DFT results

Task: estimate the r2SCAN ΔSCF result for a Ga atom (neighbours O at 1.83, 1.83, 1.84 and 1.89 Å; nearest metal Zn at 2.94 Å; 2.18 Å from the defect) at an O vacancy (charge +2; the missing O was bonded to 3 In and 1 Ga; nearest metals Ga at 2.2 Å, In at 2.2 Å, In at 2.3 Å, In at 2.6 Å and Ga at 3.4 Å) in amorphous-phase InGaZnO4 (remark: not checked against measurements; a learned potential made the glass; without the cell's charged background, about 0.2 eV higher per unit of positive charge).
Answer: Ga 2p core-level binding energy shift relative to the Ga average in the defect-free film 0.85 eV